First-principles data

Formula	Symmetry	System	Functional	Remark	Result	expt.
ordered Si₀.₁₂₅Ge₀.₈₇₅	P4̄m2, No. 115	-1.5% uniaxial strain along [001]	r²SCAN	-	computed E_gap 0.43 eV	-
AlIn₅P₃Sb₃	P3m1, No. 156	-	GGA-PBEsol	-	average volume per atom 28.9 Å³ per atom	-
CaAgCl6	R-3m	-	HSE	-	mean density of states in a window of roughly ±0.2 eV centred on EF 0.193 states/eV per atom	-
Al₂Ti	Cmcm, No. 63	-	HSE	-	mean density of states in a window of roughly ±0.2 eV centred on EF 0.444 states/eV per atom	-
YbScRh2Te2	P-4m2	-1% biaxial strain in the (001) plane	GGA-PBEsol	4f levels left out	computed E_gap 0.00 eV	-
GeSc2Se4	-	sheet	rev-vdW-DF2	doubtful	ionization potential (IP) 5.31 eV	-
Cu₃BaO₄	Pm3̄n, No. 223	-	GGA-PBEsol	-	reflectance at 589 nm 28.33 %; optical constant n at 589 nm 1.926; k (589 nm) 1.479; optical constant n at 193 nm 1.206; k (193 nm) 0.779; frequency of the lowest Γ-point optical mode (negative values denote imaginary frequencies) 98.32 1/cm	-
L21 InNi₂U	-	+3.6% biaxial strain in the (001) plane, other dimensions held	HISS	-	computed E_gap 0.00 eV	unstrained InNi2U (MnCu2Al type, Fm-3m): band gap = 0 eV (a metal, no gap)
InAu₂O₄	I4₁/a, No. 88	-	TASK	-	mean density of states in a window of roughly ±0.4 eV centred on EF 0.487 states/eV per atom	-
Zn₃HgS₂Se₂	R3m, No. 160	-	HSE	-	computed smallest direct gap 1.147 eV	-
In₅MnLa	P4/mmm, No. 123	-0.5% biaxial strain in the (100) plane	PET-OMat-S (machine-learned potential)	-	average volume per atom 25.3 Å³ per atom	-
Fe₉Y₂Lu	R3̄m, No. 166	-	r²SCAN	doubtful: it includes the strain energy of another functional's geometry	formation energy from the elements 0.05 eV per atom	-